Calculated properties

r²SCAN gives BaMg5Si3 (Cmcm, No. 63) a mean phonon frequency of 204 cm-1, a Debye temperature of the mean phonon frequency of 391 K, a widest phonon gap of 0 cm-1, a zero point energy of 37.9 meV/atom and an isochoric specific heat at 298 K of 0.597 J/(g K). r²SCAN+U gives Ba2Fe2O5 (Imma, No. 74) a mean phonon frequency (Ba) of 113 cm-1, a mean phonon frequency (Fe) of 245 cm-1 and a mean phonon frequency (O) of 357 cm-1. r²SCAN+rVV10 gives MgAl2Se4 (R-3m, No. 166) a mean phonon frequency (Mg) of 236 cm-1, a mean phonon frequency (Al) of 302 cm-1 and a mean phonon frequency (Se) of 146 cm-1. r²SCAN+rVV10 predicts that PbS (P63mc, No. 186) has a mean phonon frequency (Pb) of 62 cm-1 and a mean phonon frequency (S) of 166 cm-1. r²SCAN+rVV10 gives Cu2HgSnTe2Se2 (C2, No. 5) a mean phonon frequency (Cu) of 120 cm-1, a mean phonon frequency (Hg) of 60 cm-1, a mean phonon frequency (Sn) of 131 cm-1, a mean phonon frequency (Te) of 115 cm-1 and a mean phonon frequency (Se) of 149 cm-1. r²SCAN+rVV10 gives Ga2SbP (P-4m2, No. 115) a mean phonon frequency (Ga) of 171 cm-1, a mean phonon frequency (Sb) of 141 cm-1 and a mean phonon frequency (P) of 289 cm-1. r²SCAN+rVV10 gives CsLiHgS2 (Cmme, No. 67) a mean phonon frequency (Cs) of 53 cm-1, a mean phonon frequency (Li) of 311 cm-1, a mean phonon frequency (Hg) of 78 cm-1 and a mean phonon frequency (S) of 204 cm-1. r²SCAN+U predicts that NiMnO2F2 (P2/c, No. 13) has a mean phonon frequency (Ni) of 229 cm-1, a mean phonon frequency (Mn) of 346 cm-1, a mean phonon frequency (O) of 500 cm-1 and a mean phonon frequency (F) of 320 cm-1. r²SCAN predicts that Sr3SiP4 (Pnma) has a mean phonon frequency (Sr) of 112 cm-1, a mean phonon frequency (Si) of 314 cm-1 and a mean phonon frequency (P) of 240 cm-1. r²SCAN predicts that Sc2Ti2O7 (C2/m) has a mean phonon frequency (Sc) of 275 cm-1, a mean phonon frequency (Ti) of 367 cm-1 and a mean phonon frequency (O) of 425 cm-1. r²SCAN predicts that phosgenite (Pb2(CO3)Cl2) has a mean phonon frequency (Pb) of 64 cm-1, a mean phonon frequency (C) of 984 cm-1, a mean phonon frequency (O) of 484 cm-1 and a mean phonon frequency (Cl) of 118 cm-1. r²SCAN+rVV10 gives RbTmS2 (R-3m) a mean phonon frequency (Rb) of 87 cm-1, a mean phonon frequency (Tm) of 107 cm-1 and a mean phonon frequency (S) of 229 cm-1.